wurtzite gallium nitride (+2.4% uniaxial strain parallel to [1-100]) was studied in N12-SX, where its calculated E_g equals 3.30 eV. Measurements on unstrained GaN (hexagonal, P63mc) find a band gap of 3.4 eV.
TiIn3 (I4/mmm) was studied in HISS, where its calculated E_g equals 0.00 eV.
Within revM11, zirconium trisulfide (P21/m) is found to have a calculated E_g of 7.00 eV. As measured, ZrS3 (P21/m) has an optical gap of 2.2 eV (ZrSe3 type, optical absorption).
Within DSH+SOC, indium oxide (Pnma) is found to have a calculated E_g of 2.32 eV. Measurements on In2O3 (Ia-3) find a band gap of 2.8 eV (indirect).
AlGaTe3 (Cc) was studied in PBEsol, where its calculated E_g equals 0.40 eV.
Within HISS+SOC, SnHf3CGe3 (P3m1) is found to have a calculated E_g of 0.00 eV.
Al6As5Sb (P-4m2) (at 2 GPa) was studied in r2SCANh, where its calculated E_g equals 1.83 eV.
Within DSH, AgGaSTe (I212121) is found to have a calculated E_g of 1.84 eV.
Within HSE06, TaNbCo (Fmmm) is found to have a calculated E_g of 0.00 eV.
Au2SnSb (R-3m) was studied in HSE12s, where its calculated E_g equals 0.00 eV.
LaHgHfBi3 (P21/m) was studied in HSE06, where its calculated E_g equals 0.00 eV.
Pt2CdGa2 (P-3m1) was studied in HISS, where its calculated E_g equals 0.00 eV.
Within HSE06, Ga4AlP4As (Imm2) (biaxially strained by +1.6% in the (010) plane) is found to have a calculated E_g of 2.04 eV.
Fe2CoIr6 (P-31m) (+1.5% biaxial strain in the (0001) plane) was studied in r2SCAN, where its calculated E_g equals 0.00 eV.
Within HSE06, SrTa2SO5 (Cm) is found to have a calculated E_g of 4.58 eV.
Within GW (G0W0@HSE06), lanthanum sulfide chloride (Pnma) is found to have a calculated E_g of 3.24 eV.
Within r2SCAN+rVV10, SrAgIn2Sn (I4mm) is found to have a calculated E_g of 0.00 eV.
MgRuIn (Pmmm) was studied in HISS, where its calculated E_g equals 0.00 eV.
Within HSE12s, Rb2AuI (P4/mmm) is found to have a calculated E_g of 1.74 eV.
LaZn3Ga (I4mm) was studied in WC, where its calculated E_g equals 0.00 eV.
Within HSEsol, PtAg3 (Pm-3m) (+3% strain along the [111] axis, no transverse cell relaxation) is found to have a calculated E_g of 0.00 eV.
TiMo2N (P4/nmm) was studied in WC, where its calculated E_g equals 0.00 eV.
Within PBEsol+D3(BJ), β-beryllium oxide (biaxially strained by -1.2% in the (100) plane) is found to have a calculated E_g of 7.46 eV. Experiment gives unstrained BeO (wurtzite, P63mc) a band gap of 10.59 eV.
Within HSE06, Nb2WAl3 (R-3m) is found to have a calculated E_g of 0.00 eV.